First-principles data

With BLYP, we obtain for a thin (11-20)-oriented layer of SrGeF (about 8 Å thick (on the ordered crystal's own axes), with Sn for the outermost Ge) an E_vac − E_CBM of 2.59 eV.
Calculations on the (10-11) BaCa₂P₂ surface (P-3m1) (10.8 Å film) with HISS yield an E_vac − E_CBM of 1.30 eV.
Calculations on the (110) ZrNbO₄ surface (I4₁md) (9.6 Å film) with DFT (PBEsol) yield an E_vac − E_CBM of 4.01 eV.
Calculations on the (110) surface of Ga2GeS (I-42d) (11.9 Å film) with hybrid DFT (HSE06) yield an E_vac − E_CBM of 3.75 eV.